DFT (r2SCAN) predicts that Ba1 Mg3 Sn2 (space group C2/m, No. 12) (remark: may be too low, without LO-TO splitting) has a max. phonon frequency of 291 cm^-1.

r2SCAN+rVV10 gives Ba3 S8 V2 (space group R-3m, No. 166) an E_hull of 0.0 meV per atom, an E_coh per atom of 4.88 eV atom⁻¹ and a mass density of 3.82 g/cm^3.

hybrid DFT (HSE06) predicts that positive charge carriers (holes) in B1 Pr1 Pt3 (space group P4mm, No. 99) has a highest power factor normalised by the relaxation time at 300 K of 0.25 ×10¹⁰ W/(m K² s), a highest power factor normalised by the relaxation time at 600 K of 0.65 ×10¹⁰ W/(m K² s) and a highest power factor normalised by the relaxation time at 900 K of 1.4 ×10¹⁰ W/(m K² s).

DFT (r2SCAN) gives Au1 S6 Y3 (space group P-1, No. 2) a heat capacity per unit mass at constant volume and 298 K of 0.348 J g⁻¹ K⁻¹.

DFT (r2SCAN) predicts that Be1 C1 N2 (space group I-4m2, No. 119) (at a temperature of 300 K) has a median mean free path (MFP) of heat-conducting phonons of 38 nm, a κ-weighted median phonon speed of 6.0 km s⁻¹ and a thermal-conductivity-weighted median phonon lifetime of 6.6 ps.

r2SCAN+rVV10 gives Br1 Cl1 Cr2 Te2 (space group Pmm2, No. 25) (at a temperature of 300 K) a median mean free path (MFP) of heat-conducting phonons of 42 nm, a κ-weighted median phonon speed of 1.9 km s⁻¹ and a thermal-conductivity-weighted median phonon lifetime of 19 ps.

r2SCAN + SOC predicts that positive charge carriers (holes) in Mg3 O6 W1 (space group P2₁/c, No. 14) has a highest power factor normalised by the relaxation time at 300 K of 15 ×10¹⁰ W/(m K² s), a highest power factor normalised by the relaxation time at 600 K of 25 ×10¹⁰ W/(m K² s) and a highest power factor normalised by the relaxation time at 900 K of 28 ×10¹⁰ W/(m K² s).

r2SCAN+U gives gamma-CoV₂O₆ (space group P-1, No. 2) a heat capacity per unit mass at constant volume and 298 K of 0.633 J g⁻¹ K⁻¹.

r2SCAN and HSE06 gives Al1 Mn1 S7 Sm3 (space group P6₃, No. 173) a static dielectric constant ε0 of 16.1.

DFT (r2SCAN) predicts that Cu4ZrSe4 (space group I-42m) (remark: without LO-TO splitting) has a highest Γ-point phonon frequency of 298 cm^-1.

DFT (r2SCAN) predicts that rhombohedral NaN₃ has a frequency ω of the strongest infrared-active mode of 2195 cm^-1, a maximum IR mode intensity of 1229 km/mol, an IR intensity summed over all modes of 1568 km/mol and a highest infrared-active longitudinal optical mode frequency of 2274 cm^-1.

DFT (r2SCAN) predicts that Ga1 Ni1 Y1 (space group Pnma, No. 62) has a vF,rms of 0.38 ×10⁶ m/s, an electron–phonon coupling-weighted log-average phonon energy ħω_log of 12 meV, an Allen–Dynes root-mean-square phonon frequency ω2 of 14 meV, a product λ⟨ω²⟩ of electron-phonon coupling strength and mean-square phonon energy of 110 meV², an energy below which phonons contribute 50% of the EPC constant λ of 12 meV and a phonon cutoff energy of 27 meV.

HSE06 + SOC gives positive charge carriers (holes) in P2 Pd3 S8 (space group P-3m1, No. 164) a max. power factor/τ (Seebeck magnitude ≥ 100 μV/K, T = 300 K) of 8.2 ×10¹⁰ W/(m K² s).

r2SCAN+rVV10 predicts that Zn2GaCr3Te8 (space group R-3m) (at 600 K) has a κL along a in a single 100 nm grain of 1.6 W/(m·K), an intragranular κ_lat along the b axis (grain size 100 nm) of 1.6 W/(m·K) and a single-grain lattice thermal conductivity κl (c axis, 100 nm grain) of 1.4 W/(m·K).

DFT (r2SCAN) gives LaV3O9 (space group C2221) a static dielectric constant ε0 of 10.5.

r2SCAN+rVV10 predicts that Ba2 Se3 Zn1 (space group Pnma, No. 62) (at a temperature of 600 K) has a median mean free path (MFP) of heat-conducting phonons of 11 nm, a κ-weighted median phonon speed of 1.8 km s⁻¹ and a thermal-conductivity-weighted median phonon lifetime of 5.7 ps.